Computed values

crystal & symmetry & system & method & net magnetization [μ_B/atom] \\
\hline
IrNa4O4 & I4/m & -3.6% uniaxial deformation along [110] & hybrid DFT (HSE06) & 0.3 \\